We ran PBEsol on SnO2 (tin dioxide) (space group Pmn2_1) and found that its density is 7.320 g cm⁻³, its cell parameter a is 3.555 Å, its b is 5.402 Å, its lattice parameter c is 3.560 Å and its ⟨d_NN⟩ (Sn site, 7-fold coordination) is 2.217 Å. In experiments on SnO2 (P42/mnm), the density is 7 g/cm³ (288 to 298 K).

When W5Mo3 (space group P4/mmm) is calculated with r2SCAN, the density is 15.86 g cm⁻³, the average nearest-neighbor distance is 2.737 Å, the cell parameter a is 3.160 Å, the lattice parameter c is 12.66 Å and the mean radius of the first coordination shell around the tungsten site is 2.897 Å.

We ran r2SCAN on Hg2AlBiO6 (space group R3) and found that its density is 9.363 g cm⁻³, its average nearest-neighbor distance is 2.014 Å, its cell parameter a is 5.434 Å, its lattice parameter c is 15.25 Å and its ⟨d_NN⟩ (Hg site, 6-fold coordination) is 2.441 Å.

When Ba3MgO4 (space group Pmmm) is calculated with HSE06, the density is 5.653 g cm⁻³, the average nearest-neighbor distance is 2.513 Å, the cell parameter a is 3.640 Å, the b is 5.326 Å, the lattice parameter c is 7.580 Å and the ⟨d_NN⟩ (Ba site, 6-fold coordination) is 2.702 Å.

When CsK3SSe (space group R3m) is calculated with r2SCAN, the density is 2.563 g cm⁻³, the average nearest-neighbor distance is 3.282 Å, the mean bond length at the Cs site for 4-fold coordination is 3.421 Å and the mean bond length at the K site for 4-fold coordination is 3.344 Å.

When Sn2Se2S (space group Pm) is calculated with rVV10, the density is 5.431 g cm⁻³, the average nearest-neighbor distance is 2.779 Å, the cell parameter a is 7.019 Å, the b is 4.052 Å, the lattice parameter c is 9.461 Å and the β (conventional cell) is 103.8 deg.

We ran r2SCAN on LaAuAl (space group C2/m) and found that its density is 7.917 g cm⁻³, its average nearest-neighbor distance is 2.753 Å, its cell parameter a is 10.77 Å, its b is 4.630 Å, its lattice parameter c is 6.178 Å and its β (conventional cell) is 98.94 deg.

When Cd5S3SeTe (space group R3m) is calculated with r2SCAN, the density is 5.150 g cm⁻³, the average nearest-neighbor distance is 2.593 Å, the cell parameter a is 4.287 Å, the lattice parameter c is 52.55 Å and the ⟨d_NN⟩ (Cd site, 4-fold coordination) is 2.630 Å.